Simulation summary

Compound  System  Method  Remark  Result
bare (101) surface of anatase TiO<sub>2</sub>  surface Ti atom (bonded to 4 O, and to N of the adsorbate; 0.9 Å below the adsorbate-free surface's top heavy atom) beside the adsorbed product of the step Hf(NMe2)3* → Hf(NMe2)2* + NMe2* (earlier: Hf(NMe2)4 dissociates at its bond to NMe2), 0.86 nm⁻² coverage  r2SCAN ΔSCF on r2SCAN+rVV10 geometries  its lab check passed, but had no case like this; its calibration, in a metal, may not carry over; the product may have lower forms; less sure, as electrons probably drifted into a level that the hole pulls down; less sure for a transition metal in a compound  binding energy E<sub>b</sub> of the titanium 2p3/2 level with respect to the vacuum level of the surface without adsorbates (calibrated to one measured line) 462.55 eV
clean m-ZrO<sub>2</sub>(-111)  Ti atom (bonded to 4 N, and to 2 O of the surface) of intact adsorbed Ti(NMe2)4, 0.75 nm⁻² coverage  HSE06 ΔSCF on r2SCAN+rVV10 geometries  its lab check passed, but had no case like this; its calibration, in a metal, may not carry over; less sure for a transition metal in a compound  binding energy E<sub>b</sub> of the titanium 2p3/2 level with respect to the vacuum level of the surface without adsorbates (calibrated to one measured line) 461.43 eV
bare TiN(100)  surface Ti atom (bonded to 5 N, and to Cl of the adsorbate; 0.1 Å above the adsorbate-free surface's top heavy atom) beside the adsorbed product of the step TiCl4 → TiCl3* + Cl*, coverage 0.86 per nm²  r2SCAN ΔSCF on r2SCAN+rVV10 geometries  its lab check passed, but had no case like this; not fully relaxed in its magnetic state; its calibration, in a metal, may not carry over; the product may have lower forms  E<sub>B</sub>(Ti 2p3/2) (E<sub>F</sub> = 0, calibrated to one experimental line) 455.32 eV
orthorhombic Hf0.5Zr0.5O2 between TiN(111) electrodes  Ti atom (bonded to 4 N at 2.07 to 2.15 Å and 1 O at 2.14 Å; bonded to the added N; in the electrode's outer plane that the polarization points towards) at interstitial N (1.4 Å outside the electrode's outer plane that the polarization points towards) in a stack  PBEsol ΔSCF on r2SCAN geometries  atoms' shifts narrowly missed their lab check; one small model of the interface; the stack's own moments are left out  Ti 2p3/2 core-electron binding energy (CEBE) from the Fermi level, with one-line calibration to experiment 455.22 eV; Ti 2p XPS peak shift on the binding-energy scale, measured from the mean position inside the defect-free electrode -0.34 eV; ΔE<sub>init</sub>(Ti 2p) relative to the mean binding energy inside the electrode of the defect-free cell -0.42 eV; final-state (FS) part of the titanium 2p photoemission shift from the average line inside the electrode before the defect is introduced 0.08 eV
TiN(001)/a-ZrO<sub>2</sub>/TiN(001) (+5.2 O/nm²)  Ti atom (bonded to 5 N at 2.06 to 2.15 Å and 1 O at 2.15 Å; bonded to the added O; 2.2 Å into the electrode from the electrode's outer plane) at interstitial O (2.3 Å into the electrode from the electrode's outer plane) in a stack  LAK ΔSCF on r2SCAN geometries  atoms' shifts narrowly missed their lab check; one small model of the interface; includes a wider rearrangement of the stack; atoms move off their sites  Ti 2p3/2 core-electron binding energy (CEBE) from the Fermi level, with one-line calibration to experiment 455.25 eV; Ti 2p XPS peak shift on the binding-energy scale, measured from the mean position inside the defect-free electrode 0.28 eV
bare TiSi<sub>2</sub> (001) substrate (C54 phase)  surface Ti atom (bonded to H and 8 Si, and to C of the adsorbate; level with the adsorbate-free surface's top heavy atom; one of 2 alike) beside intact adsorbed Ti(OiPr)4, 0.64 nm⁻² coverage  RPBE ΔSCF on r2SCAN+rVV10 geometries  its lab check passed, but had no case like this; the thin slab distorts; the surface is metastable, as it has a lower form; its calibration, in a metal, may not carry over  E<sub>B</sub>(Ti 2p3/2) (E<sub>F</sub> = 0, calibrated to one experimental line) 453.80 eV
a-Al<sub>2</sub>O<sub>3</sub> between two TiN(001) contacts  Ti atom (bonded to 1 O at 1.97 Å and 5 N at 2.05 to 2.21 Å; bonded to the added O; in the electrode's outer plane) at interstitial O (1.9 Å into the amorphous Al2O3 from the electrode's outer plane) in a stack  r2SCAN ΔSCF  atoms' shifts narrowly missed their lab check; one small model of the interface; the stack has a lower, rebuilt form; includes a wider rearrangement of the stack  Ti 2p3/2 core-electron binding energy (CEBE) from the Fermi level, with one-line calibration to experiment 455.39 eV; Ti 2p XPS peak shift on the binding-energy scale, measured from the mean position inside the defect-free electrode 0.21 eV
bare Ir(111)  Ti atom (bonded to 4 O) of intact adsorbed Ti(OiPr)4, coverage 0.63 per nm²  RPBE ΔSCF on r2SCAN+rVV10 geometries  its lab check passed, but had no case like this; its calibration, in a metal, may not carry over; less sure for a transition metal in a compound  E<sub>B</sub>(Ti 2p3/2) (E<sub>F</sub> = 0, calibrated to one experimental line) 456.01 eV
amorphous HfO2 and amorphous SiO2 between TiN(001) electrodes with 1.7 more O per nm²  Ti atom (bonded to 5 N at 1.99 to 2.17 Å and 1 Cl at 2.69 Å; bonded to the added Cl; in the electrode's outer plane against the amorphous HfO2) at Cl on O's site (2.4 Å into the amorphous HfO2 from the electrode's outer plane) in a stack  PBEsol ΔSCF on r2SCAN geometries  atoms' shifts narrowly missed their lab check; one small model of the interface; the stack has a lower, rebuilt form; includes a wider rearrangement of the stack  Ti 2p3/2 core-electron binding energy (CEBE) from the Fermi level, with one-line calibration to experiment 455.56 eV; Ti 2p XPS peak shift on the binding-energy scale, measured from the mean position inside the defect-free electrode -0.01 eV; ΔE<sub>init</sub>(Ti 2p) relative to the mean binding energy inside the electrode of the defect-free cell 0.02 eV; final-state (FS) part of the titanium 2p photoemission shift from the average line inside the electrode before the defect is introduced -0.03 eV
clean Rh(111)  Ti atom (bonded to 4 I, and to 4 Rh of the surface) of intact adsorbed TiI4, 1.01 nm⁻² coverage  RPBE ΔSCF on r2SCAN+rVV10 geometries  its lab check passed, but had no case like this; partly dissociated, with a bond stretched by over 18%; its calibration, in a metal, may not carry over; at best metastable, as a reacted form is lower; less sure for a transition metal in a compound  E<sub>B</sub>(Ti 2p3/2) (E<sub>F</sub> = 0, calibrated to one experimental line) 454.43 eV
bare GaN(10-10)  Ti atom (bonded to 4 Cl, and to 2 N of the surface) of intact adsorbed TiCl4, coverage 1.01 per nm²  r2SCAN ΔSCF on r2SCAN+rVV10 geometries  its lab check passed, but had no case like this; partly dissociated, with a bond stretched by over 18%; its calibration, in a metal, may not carry over; less sure, as electrons probably drifted into a level that the hole pulls down; less sure for a transition metal in a compound  binding energy E<sub>b</sub> of the titanium 2p3/2 level with respect to the vacuum level of the surface without adsorbates (calibrated to one measured line) 461.98 eV